Compound; Symmetry; Functional; Mean atomic volume [A^3/atom]
tetragonal Ba2Zn3Ga5; P-4m2; r²SCAN; 22.0